Rb14Cu12O13 (space group Pm-3m) was studied in r2SCAN+U, where its net moment equals 0.00 μB/atom.

BaHfS3 (space group R-3) was studied in DFT (r2SCAN), where its bulk modulus equals 47 GPa.

PbTaO3F (space group P21/c) (temperature: 300) was studied in DFT (r2SCAN), where its lattice thermal conductivity along c at 300 K by the Boltzmann equation in r2SCAN equals 0.92 W/(m K).

Within DFT (r2SCAN), LaPo (space group Fm-3m) is found to have an energy of formation of -1.49 eV/atom.

Within DFT (r2SCAN), HfTaCN (space group P-3m1) is found to have a volume of 11.7 Å³/atom.

Na5VS4 (space group Pbca) was studied in hybrid DFT (HSE06) (remark: the magnetic order is undecided), where its net moment equals 0.20 μB/atom.

Within DFT (r2SCAN), Fe6As4O15 (space group P-1) is found to have a net moment of 0.00 μB/atom.

ZrNbCuSi2As2 (space group P4/nmm) was studied in DFT (r2SCAN), where its net moment equals 0.00 μB/atom.